DFT results

We ran G0W0 from PBE on trigonal Pd₃P₂S₈ in P3̄m1, no. 164 (geometry optimized at the r²SCAN+rVV10 level) and found that its computed smallest valence-to-conduction band separation at the same k-point is 2.56 eV.
We ran PBE+D3 on FeCr2O4 in Fd-3m (remark: D3 may have made this false) and found that its Fe spin moment is 3.07 μ_B and its Cr spin moment is 2.32 μ_B.